crystal & space group & method & result \\
\hline
Ce2Fe2O5S2 & I4/mmm, No. 139 & r2SCAN with spin–orbit coupling & orbital moment μL of Fe for spins parallel to the c axis 0.013 μ_B; Fe orbital moment for magnetization along [1 −1 0] 0.017 μ_B \\
TiZnAl & Imma & r2SCAN with spin–orbit coupling & local orbital moment on Ti with [0 1 −0.57] as the spin quantisation axis -0.016 μ_B; orbital moment of Ti for a-axis magnetisation -0.011 μ_B \\